LDA predicts that BaSrZr2O6 [Cmmm, no. 65] (remark: doubtful: it includes the strain energy of another functional's geometry) has an energy difference ΔE with respect to the Amm2 phase of -4.23 meV/atom.